1. LaAg8Al4 (I4/mmm): r²SCAN electron occupation of the 5d subshell per lanthanum atom 2.4, lanthanum 5d band centre (filled states only, Fermi level at zero) -2.31 eV, electron occupation of the 4f subshell per lanthanum atom 0.1, lanthanum 4f band centre (filled states only, Fermi level at zero) -2.44 eV, electron occupation of the 4d subshell per silver atom 9.8, silver 4d band centre (filled states only, Fermi level at zero) -5.27 eV
2. InNa2K3O4 (P21/c, no. 14): r²SCAN electron occupation of the 2p subshell per oxygen atom 5.2, band center ε_2p − E_VBM of occupied O states -0.73 eV
3. Ni2WSi3 (Pmc21, no. 26): r²SCAN electron occupation of the 5d subshell per tungsten atom 5.4, tungsten 5d band centre (filled states only, Fermi level at zero) -3.05 eV, electron occupation of the 3d subshell per nickel atom 8.9, nickel 3d band centre (filled states only, Fermi level at zero) -2.78 eV, electron occupation of the 3p subshell per silicon atom 2.8, silicon 3p band centre (filled states only, Fermi level at zero) -4.36 eV
4. HgCuCsSe2 (Cmme, no. 67): r2SCAN+rVV10 electron occupation of the 4p subshell per selenium atom 5.0, band center ε_4p − E_VBM of occupied Se states -2.37 eV
5. LaRhZn3 (P21/m): r²SCAN electron occupation of the 3d subshell per zinc atom 10, zinc 3d band centre (filled states only, Fermi level at zero) -7.43 eV
6. Pa2SrBa3N6 (C2/m, no. 12): r²SCAN electron occupation of the 5p subshell per barium atom 5.9, band center ε_5p − E_VBM of occupied Ba states -13.06 eV, electron occupation of the 6d subshell per protactinium atom 2.1, band center ε_6d − E_VBM of occupied Pa states -2.55 eV, electron occupation of the 5f subshell per protactinium atom 1.6, band center ε_5f − E_VBM of occupied Pa states -1.46 eV
7. In2Pd4Y3 (C2/m, no. 12): r²SCAN electron occupation of the 4d subshell per yttrium atom 1.9, yttrium 4d band centre (filled states only, Fermi level at zero) -2.40 eV, electron occupation of the 4d subshell per palladium atom 9.3, palladium 4d band centre (filled states only, Fermi level at zero) -3.37 eV, electron occupation of the 5s subshell per indium atom 1.2, indium 5s band centre (filled states only, Fermi level at zero) -6.11 eV
8. La6Sb2TeSe3 (C2/m, no. 12): r2SCAN+rVV10 electron occupation of the 5d subshell per lanthanum atom 2.1, electron occupation of the 4f subshell per lanthanum atom 0.2, lanthanum 4f band centre (filled states only, Fermi level at zero) -2.12 eV, electron occupation of the 5s subshell per antimony atom 1.5, antimony 5s band centre (filled states only, Fermi level at zero) -9.25 eV, electron occupation of the 5p subshell per antimony atom 3.7
9. Zr6As2N (C2/m, no. 12): r²SCAN electron occupation of the 2p subshell per nitrogen atom 4.1, nitrogen 2p band centre (filled states only, Fermi level at zero) -4.91 eV
10. NpIn3Cl7 (Cm, no. 8): r2SCAN+U electron occupation of the 3p subshell per chlorine atom 5.3, band center ε_3p − E_VBM of occupied Cl states -2.83 eV
11. NiSrK2F6 (Pmmn, no. 59): r2SCAN+U electron occupation of the 3p subshell per potassium atom 6.0, band center ε_3p − E_VBM of occupied K states -11.40 eV, electron occupation of the 3d subshell per nickel atom 8.1, band center ε_3d − E_VBM of occupied Ni states -1.32 eV, electron occupation of the 2p subshell per fluorine atom 5.8, band center ε_2p − E_VBM of occupied F states -2.46 eV
12. C16H20Cl2NiO10 (P-1): r2SCAN+rVV10 electron occupation of the 2p subshell per oxygen atom 4.8, band center ε_2p − E_VBM of occupied O states -4.65 eV, electron occupation of the 3p subshell per chlorine atom 5.1, band center ε_3p − E_VBM of occupied Cl states -3.17 eV
13. NpBr3Cl (Pmma, no. 51): r2SCAN+rVV10 electron occupation of the 6d subshell per neptunium atom 2.1, electron occupation of the 5f subshell per neptunium atom 3.9, band center ε_5f − E_VBM of occupied Np states -0.71 eV, electron occupation of the 4p subshell per bromine atom 5.2, band center ε_4p − E_VBM of occupied Br states -1.89 eV, electron occupation of the 3p subshell per chlorine atom 5.2
14. Zn2Sr3Ge4 (C2/m, no. 12): r²SCAN electron occupation of the 3d subshell per zinc atom 10, zinc 3d band centre (filled states only, Fermi level at zero) -7.88 eV, electron occupation of the 4s subshell per germanium atom 1.6, germanium 4s band centre (filled states only, Fermi level at zero) -8.86 eV, electron occupation of the 4p subshell per germanium atom 3.7, germanium 4p band centre (filled states only, Fermi level at zero) -2.68 eV
15. Y4InGa3 (Pmm2): r²SCAN electron occupation of the 4s subshell per gallium atom 1.1, gallium 4s band centre (filled states only, Fermi level at zero) -6.14 eV, electron occupation of the 4p subshell per gallium atom 2.5, gallium 4p band centre (filled states only, Fermi level at zero) -1.77 eV
16. AlCu4 (P213, no. 198): r²SCAN electron occupation of the 3d subshell per copper atom 9.8, copper 3d band centre (filled states only, Fermi level at zero) -3.14 eV, electron occupation of the 3p subshell per aluminum atom 3.0, aluminum 3p band centre (filled states only, Fermi level at zero) -3.73 eV
17. Mn2NiSi (I-4m2): r²SCAN electron occupation of the 3d subshell per manganese atom 5.7, manganese 3d band centre (filled states only, Fermi level at zero) -3.25 eV, electron occupation of the 3d subshell per nickel atom 8.9, nickel 3d band centre (filled states only, Fermi level at zero) -2.41 eV, electron occupation of the 3p subshell per silicon atom 3.4, silicon 3p band centre (filled states only, Fermi level at zero) -4.54 eV
18. InCdAgS3 (Cm, no. 8): r2SCAN+rVV10 electron occupation of the 5p subshell per indium atom 1.5, electron occupation of the 3p subshell per sulfur atom 4.9, band center ε_3p − E_VBM of occupied S states -3.10 eV
19. Sn4Au3U3 (I-43d, no. 220): r²SCAN electron occupation of the 6d subshell per uranium atom 2.7, uranium 6d band centre (filled states only, Fermi level at zero) -2.75 eV, electron occupation of the 5f subshell per uranium atom 3.0, uranium 5f band centre (filled states only, Fermi level at zero) -0.65 eV, electron occupation of the 5d subshell per gold atom 9.4, gold 5d band centre (filled states only, Fermi level at zero) -5.39 eV
20. Ag3YbP2S8 (C2/c, no. 15): r²SCAN electron occupation of the 4d subshell per silver atom 9.8, silver 4d band centre (filled states only, Fermi level at zero) -3.19 eV, electron occupation of the 5d subshell per ytterbium atom 1.8, electron occupation of the 4f subshell per ytterbium atom 13.4, ytterbium 4f band centre (filled states only, Fermi level at zero) -1.33 eV, electron occupation of the 3p subshell per phosphorus atom 2.8
21. Pd3Na2Si (R-3m, no. 166): r²SCAN electron occupation of the 4d subshell per palladium atom 9.4, palladium 4d band centre (filled states only, Fermi level at zero) -2.87 eV, electron occupation of the 3p subshell per silicon atom 2.9, silicon 3p band centre (filled states only, Fermi level at zero) -3.31 eV
22. C10H8Hg2N6S4 (C2/c): r2SCAN+rVV10 electron occupation of the 5d subshell per mercury atom 9.9, band center ε_5d − E_VBM of occupied Hg states -5.58 eV, electron occupation of the 2p subshell per carbon atom 2.6, band center ε_2p − E_VBM of occupied C states -4.49 eV, electron occupation of the 2p subshell per nitrogen atom 3.6, band center ε_2p − E_VBM of occupied N states -3.24 eV
23. PtPd2Sb (P4/mmm, no. 123): r²SCAN electron occupation of the 4d subshell per palladium atom 9.3, palladium 4d band centre (filled states only, Fermi level at zero) -3.21 eV, electron occupation of the 5d subshell per platinum atom 9.1, platinum 5d band centre (filled states only, Fermi level at zero) -3.48 eV, electron occupation of the 5s subshell per antimony atom 1.6, antimony 5s band centre (filled states only, Fermi level at zero) -10.34 eV
24. CsKGa2Cl8 (R-3): r2SCAN+rVV10 electron occupation of the 5p subshell per cesium atom 6.0, band center ε_5p − E_VBM of occupied Cs states -5.42 eV, electron occupation of the 3p subshell per potassium atom 6.0, band center ε_3p − E_VBM of occupied K states -10.89 eV, electron occupation of the 4s subshell per gallium atom 0.8, band center ε_4s − E_VBM of occupied Ga states -7.25 eV